First-principles data

* TiNbN (P4/nmm, #129): PBEsol enthalpy of formation -1.2 eV/atom
* NaSr₂InI₅Br (P1, #1): r2SCAN mean I–neighbor distance (4 nearest neighbors) 3.332 angstrom